| Crystal | Symmetry | System | Functional | Result |
|---|---|---|---|---|
| Ta2WCO2 | Amm2 | on the lattice of Ta2WCN2 | PBEsol | DOS within ~0.2 eV of E_F 0.493 states/eV per atom; direction-averaged Drude plasma frequency 4.142 eV; directionally averaged resistivity–mean free path product 11.93 10⁻¹⁶ Ω m² |
| Sc₂TeSe | P6̄m2, #187 | under uniaxial strain of +3% in the [0001] direction | rSCAN | DOS within ~0.2 eV of E_F 0.710 states/eV per atom; ⟨v_F⟩ 3.052 10⁵ m/s; strain energy 5.497 meV/atom; axial stress under uniaxial loading (tensile positive) 2.474 GPa |
| Pt2Al | I4/mmm | - | rSCAN | DOS within ~0.2 eV of E_F 0.342 states/eV per atom; ⟨v_F⟩ 8.975 10⁵ m/s; direction-averaged Drude plasma frequency 7.656 eV; intraband plasma energy for polarisation parallel to the basal plane 7.527 eV; unscreened plasma frequency along c 7.907 eV; directionally averaged resistivity–mean free path product 8.888 10⁻¹⁶ Ω m² |
| Rh | R-3m | - | optB88-vdW | DOS within ~0.2 eV of E_F 1.608 states/eV per atom; ⟨v_F⟩ 3.849 10⁵ m/s |